With r²SCAN molecular dynamics, we obtain for one impact of a neutral 5 eV H atom on monolayer of WSe2 (incident along the normal, aimed at a point 0.1 Å from the highest W atom, on a line that passes 1.84 Å from Se at the top and 1.87 Å from Se at the top, slab at 0 K) (remark: one trajectory, not a mean) a largest depth attained by H along the inward normal from the uppermost host atom (negative above it) of 0.52 Å, a nearest approach of the impinging particle to any selenium atom of 1.77 Å, a nearest approach of the impinging particle to any tungsten atom of 1.15 Å, a maximum Se recoil energy in the slab of 0.03 eV and a maximum W recoil energy in the slab of 0.12 eV.